DFT results

monoclinic HfO2 (P21/c), Ca on Hf's site next to N on O's site, charge +2, spin 1/2, on the O site with 3 Hf at a mean 2.08 Å, about C1 symmetry
functional: DD-PBE0 on HSE06 geometries
total spin-up minus spin-down population of the Ca atoms: 0.00 electrons
total spin-up minus spin-down population of the Hf atoms: 0.03 electrons
total spin-up minus spin-down population of the N atoms: 0.62 electrons
total spin-up minus spin-down population of the O atoms: 0.35 electrons